Crystal & Space group & System & Method & Remark & Result \\
\hline
BiTi$_2$O$_4$ & C2/m, no. 12 & - & DFT-r2SCAN & - & ΔE$_f$ -2.7 eV/atom \\
Ca$_4$TiSn$_3$O$_{12}$ & P$\bar{1}$, no. 2 & - & DFT-r2SCAN & - & ΔE$_f$ -2.7 eV/atom \\
Ba$_2$TaAs$_3$ & Pnma, no. 62 & - & DFT-r2SCAN & - & r2SCAN high-frequency relative permittivity 9.44 \\
BaSrGe$_2$ & Pmmn, no. 59 & (001) slab & DFT-r2SCAN & - & surface energy 0.3 J m⁻² \\
strontium dinitrate (Sr(NO$_3$)$_2$) & Pa$\bar{3}$, no. 205 & (111) slab & DFT-r2SCAN & - & surface energy 0.3 J m⁻² \\
BaLi₂GeTe₄ & I4̄2m & - & DFT-HSE06 & - & calculated min. direct gap 0.87 eV; calculated band gap including spin-orbit coupling 0.88 eV \\
CuMg$_4$O$_5$ & I4/m, no. 87 & - & r2SCAN+U & - & D$_{calc}$ 4.27 g/cm^3; E$_{compound}$ − E$_{competing}$ phases 36 meV atom⁻¹ \\
In$_2$HfO$_5$ & Cmcm, no. 63 & - & DFT-r2SCAN & - & net magnetic moment μ 0.0 μB/atom \\
L12 Ni3Ge & Pm-3m & (111) surface, slab: large & RPBE & - & fluorine adsorption energy calculated with the RPBE functional -0.13 eV \\
TaMoTe$_2$S$_2$ & P$\bar{3}$m1, no. 164 & - & r2SCAN+rVV10 & the magnetic order is undecided & largest site-resolved magnetic moment 0.31 Bohr magnetons; magnetization 0.06 T; magnitude of the spin polarization at the Fermi level 41 %; lowest energy among non-FM spin configurations, referenced to FM 0.0 meV per magnetic atom \\
SrLa$_2$Ge$_2$Si & Cmcm, no. 63 & (010) slab & DFT-r2SCAN & - & r2SCAN-calculated energy of nondissociative adsorption of N$_2$ -1.16 eV \\
InGaTe2 & R3m & - & r2SCAN+rVV10 & - & atomic volume 33 Å3/atom \\